Simulation summary

Task: estimate the HISS result for tetragonal As4 Cd1 Ge1 Si1 Zn1 (space group I-4) (remark: doubtful).
Answer: computed band gap 0.5 eV